YAg7Al5 (C2), neutral Ag-on-Al antisite (site 1 of 3), 26-atom cell | r2SCAN meta-GGA | density of states within about 0.4 eV of the Fermi energy: 0.300 states/eV per atom
rhombohedral Mg$_2$WMoO$_6$ (R3) | GGA-PBEsol | density of states within about 0.4 eV of the Fermi energy: 0.399 states/eV per atom | near-E$_F$ spin polarization: -28.52 % | maximum local spin moment: 1.309 μB
Zr6CoIn2 (P-62m), Sc substituting for Zr (13-fold site), 1 in 18 | HSE06 hybrid DFT | density of states within about 0.4 eV of the Fermi energy: 0.765 states/eV per atom
hexagonal Mn$_3$Ge (P6$_3$/mmc), Be-on-Ge substitution (Be$_{\mathrm{Ge}}$), Be doping level: 16.7% | GGA-PBEsol | density of states within about 0.4 eV of the Fermi energy: 1.246 states/eV per atom | near-E$_F$ spin polarization: 39.50 % | M$_{tot}$ per cell: 22.23 μB | maximum local spin moment: 1.579 μB
La8Si5As (I-4), neutral As-on-Si antisite (site 1 of 2), 28-atom cell | HSE06 hybrid DFT | density of states within about 0.4 eV of the Fermi energy: 0.586 states/eV per atom
rhombohedral Y$_2$Ir$_3$Rh (R$\bar{3}$m), Au-on-Rh substitution (Au$_{\mathrm{Rh}}$), 1/4 substitution | HSE06 hybrid DFT | density of states within about 0.4 eV of the Fermi energy: 0.506 states/eV per atom
infinite-layer CaCuO$_2$ | rev-vdW-DF2 | density of states within about 0.4 eV of the Fermi energy: 0.173 states/eV per atom
monoclinic Hf$_2$Ta$_2$GaSi (C2) | HSE06 hybrid DFT | density of states within about 0.4 eV of the Fermi energy: 0.382 states/eV per atom | mixing energy relative to HfTaGa and HfTaSi in the Ima2 structure: -1.790 meV/atom